Al1 Ir1 (space group #221), one Ar atom captured by the Ir monovacancy, Ar next to 8 Al and 6 Ir by r2SCAN (remark: the real crystal is probably full of vacancies, unlike this ideal one) -> lowest of the three local vibrational mode energies of Ar (host atoms fixed) 26 meV, ħω_2 of Ar in the frozen host (ω<sub>1</sub> ≤ ω<sub>2</sub> ≤ ω<sub>3</sub>) 26 meV, highest vibrational mode energy ħω of Ar (host atoms fixed) 26 meV
titanium carbide (space group #225), Ar at an interstitial site, another low site, Ar takes a site of C and pushes that atom out, Ar next to 6 Ti and 13 C, host C displaced off the lattice sites, 0.06 Å from the nearest ideal C site by r2SCAN -> lowest of the three local vibrational mode energies of Ar (host atoms fixed) 34 meV, ħω_2 of Ar in the frozen host (ω<sub>1</sub> ≤ ω<sub>2</sub> ≤ ω<sub>3</sub>) 35 meV, highest vibrational mode energy ħω of Ar (host atoms fixed) 36 meV